Computed values

trigonal Mo6Zn3Rb2O16 (P-3m1) by hybrid DFT (HSE06) → theoretical band gap Eg 2.82 eV
Ni6IrAl6Si2 (R-3m) by OFR2 → theoretical band gap Eg 0.00 eV
tetragonal Mg5Pb5Ag8Li2S20 (I-4), (130) surface by DFT (r2SCAN) (remark: perhaps lowered by a distortion) → surface energy σ 0.46 J/m²
monoclinic Ag5Pt13Mg2 (C2/m) by DFT (r2SCAN) → cell volume per atom 15.7 Å^3/atom
orthorhombic Ca8Ga12O27 (Cmm2) by hybrid DFT (HSE06) → cell volume per atom 15.8 Å^3/atom
Ba3SiTe5 (I4/mcm) by DFT (r2SCAN) → D_calc 5.31 g cm⁻³, decomposition energy ΔEd (compound minus competing phases) 53 meV per atom, cohesive energy of the solid 3.87 eV per atom
monoclinic Hf7Sc2N10 (C2/m) by DFT (r2SCAN) → cell volume per atom 12.0 Å^3/atom
monoclinic silver monoxide, (11-1) surface by DFT (r2SCAN) → surface energy σ 0.87 J/m²